Computed values

| formula | space group | functional | crystallographic density D$_{x}$ [g/cm³] | formation energy with respect to competing phases [meV/atom] | cohesive energy (E$_{coh}$) [eV per atom] |
|---|---|---|---|---|---|
| SrSnSe$_{2}$ (strontium tin selenide) | No. 25 | r²SCAN+rVV10 | 5.20 | 23 | 4.11 |
| AgFeCl$_{3}$ (silver iron chloride) | No. 63 | DFT (r2SCAN) | 4.46 | 33 | 3.17 |